Compound, System, Theory, Remark, Result
scission of the Si-N bond of Si(NH2)2F-NHSiH3 (a Si3N4 model cluster) by H2F3⁻ in aqueous solution, "extra explicit waters: 3, etchant: 1 M, mechanism: associative", LC-ωPBE-D3(BJ)/SMD//B3LYP-D4, "this method missed its lab check; the change with temperature is unreliable; probably overstates the barrier, as another protonated group would leave first; ωB97M-V's Si-N barriers are far below those from measured etch rates", common logarithm of the transition-state theory (TST) rate per bond per second in 1 molar etchant at 80 °C 5.5
Si0.5Ge0.5(100)-(2×1) slab whose dimer atoms each carry one H, "F atom (in F4S, which has no bond to the surface; bonded to S; F-S 1.69 Å; one of 2 alike) of reacted SF6 (split into F4S (with no bond to the surface) and 2 × F (on Si)), adsorbate coverage of 0.82 per nm²", r²SCAN ΔSCF on r²SCAN+rVV10 geometries, "not checked against measurements; one random arrangement of the alloy; other products may be lower; less sure, as electrons probably drifted into a level that the hole pulls down", ΔBE(F 1s) vs. F bonded to S in SF6(g) -4.27 eV; final-state component ΔE_final of the F 1s shift from F bonded to S in SF6 gas -2.51 eV